With DFT-PBEsol, we obtain for a (110)-oriented surface of YbIr (Pm3̄m) (6.9 Å film) a work function of 3.92 eV.
Calculations on the (110) surface of Hf2ZrCoCu2Al3 (Amm2) (5.6 Å film) with DFT-r2SCAN yield a density of states within about 0.2 eV of the Fermi level of 0.750 states/eV per atom.